r²SCAN + T-matrix and Boltzmann transport predicts that arsenic substituting for aluminum in sapphire (aluminum(III) oxide) (neutral, 1e20 defects/cm³, 300 K, relaxation-time approximation) (remark: this method missed its lab check) has a 50% accumulation frequency of the lattice thermal conductivity of 3.9 THz and a phonon mean free path (MFP) at which cumulative κ reaches 50% of the total of 48 nm.
HSE06 (partly with r²SCAN force constants) + T-matrix and Boltzmann transport gives a lithium interstitial in 4H-carborundum (4H polytype, charge +1, no free-carrier scattering, 1e20 defects/cm³, 300 K, relaxation-time approximation) (remark: the same calculation in r2SCAN missed its lab check on dopants that give free carriers; the defect's scattering is probably a little low) a 50% accumulation frequency of the lattice thermal conductivity of 4.3 THz and a phonon mean free path (MFP) at which cumulative κ reaches 50% of the total of 1100 nm.
PBEsol (partly with r²SCAN force constants) + T-matrix and Boltzmann transport predicts that substitutional tin in elemental silicon (neutral, 1e20 defects/cm³, 300 K, relaxation-time approximation) (remark: the same calculation in r2SCAN missed its lab check) has a 50% accumulation frequency of the lattice thermal conductivity of 1.6 THz and a phonon mean free path (MFP) at which cumulative κ reaches 50% of the total of 620 nm.
PBEsol (partly with r²SCAN force constants) + T-matrix and Boltzmann transport gives a fluorine interstitial in indium monophosphide (charge -1, no free-carrier scattering, 1e20 defects/cm³, 300 K, relaxation-time approximation) (remark: the same calculation in r2SCAN missed its lab check on dopants that give free carriers; the defect's scattering is probably a little low) a 50% accumulation frequency of the lattice thermal conductivity of 1.3 THz and a phonon mean free path (MFP) at which cumulative κ reaches 50% of the total of 470 nm.
PBEsol (partly with r²SCAN force constants) + T-matrix and Boltzmann transport gives a copper interstitial in bixbyite diindium trioxide (charge +1, no free-carrier scattering, 1e20 defects/cm³, 300 K, relaxation-time approximation) (remark: the same calculation in r2SCAN missed its lab check on dopants that give free carriers; the defect's scattering is probably a little low; rough, as an atom is too loosely held to be harmonic) a 50% accumulation frequency of the lattice thermal conductivity of 2.0 THz and a phonon mean free path (MFP) at which cumulative κ reaches 50% of the total of 30 nm.
PBEsol (partly with r²SCAN force constants) + T-matrix and Boltzmann transport predicts that oxygen substituting for nitrogen in boron nitride (space group F-43m) (charge +1, no free-carrier scattering, 1e20 defects/cm³, 300 K, relaxation-time approximation) (remark: the same calculation in r2SCAN missed its lab check on dopants that give free carriers; the defect's scattering is probably a little low) has a 50% accumulation frequency of the lattice thermal conductivity of 9.2 THz and a phonon mean free path (MFP) at which cumulative κ reaches 50% of the total of 370 nm.
r²SCAN + T-matrix and Boltzmann transport predicts that a carbon interstitial in aluminium nitride (charge +2, no free-carrier scattering, 1e20 defects/cm³, 300 K, relaxation-time approximation) (remark: this method missed its lab check on dopants that give free carriers; the defect's scattering is probably a little low) has a 50% accumulation frequency of the lattice thermal conductivity of 3.1 THz and a phonon mean free path (MFP) at which cumulative κ reaches 50% of the total of 180 nm.
r²SCAN + T-matrix and Boltzmann transport gives a nickel interstitial in carbon (space group Fd-3m) (neutral, 1e20 defects/cm³, 300 K, relaxation-time approximation) (remark: this method missed its lab check) a 50% accumulation frequency of the lattice thermal conductivity of 12 THz and a phonon mean free path (MFP) at which cumulative κ reaches 50% of the total of 98 nm.
PBEsol (partly with r²SCAN force constants) + T-matrix and Boltzmann transport predicts that a magnesium interstitial in gallium monoarsenide (charge +2, no free-carrier scattering, 1e20 defects/cm³, 300 K, relaxation-time approximation) (remark: the same calculation in r2SCAN missed its lab check on dopants that give free carriers; the defect's scattering is probably a little low) has a 50% accumulation frequency of the lattice thermal conductivity of 1.3 THz and a phonon mean free path (MFP) at which cumulative κ reaches 50% of the total of 320 nm.
PBEsol (partly with r²SCAN force constants) + T-matrix and Boltzmann transport predicts that antimony substituting for gallium in β-gallium sesquioxide (space group C2/m) (octahedral Ga site, charge +2, no free-carrier scattering, 1e20 defects/cm³, 300 K, relaxation-time approximation) (remark: the same calculation in r2SCAN missed its lab check on dopants that give free carriers; the defect's scattering is probably a little low) has a 50% accumulation frequency of the lattice thermal conductivity of 2.1 THz and a phonon mean free path (MFP) at which cumulative κ reaches 50% of the total of 77 nm.
HSE06 (partly with r²SCAN force constants) + T-matrix and Boltzmann transport predicts that a fluorine interstitial in gallium mononitride (charge -1, no free-carrier scattering, 1e20 defects/cm³, 300 K, relaxation-time approximation) (remark: the same calculation in r2SCAN missed its lab check on dopants that give free carriers; the defect's scattering is probably a little low) has a 50% accumulation frequency of the lattice thermal conductivity of 2.5 THz and a phonon mean free path (MFP) at which cumulative κ reaches 50% of the total of 640 nm.
r²SCAN + T-matrix and Boltzmann transport predicts that antimony substituting for zinc in zinc monoxide (charge +3, no free-carrier scattering, 1e20 defects/cm³, 300 K, relaxation-time approximation) (remark: this method missed its lab check on dopants that give free carriers; the defect's scattering is probably a little low; the change in the bonds probably reaches beyond the atoms calculated) has a 50% accumulation frequency of the lattice thermal conductivity of 2.0 THz and a phonon mean free path (MFP) at which cumulative κ reaches 50% of the total of 64 nm.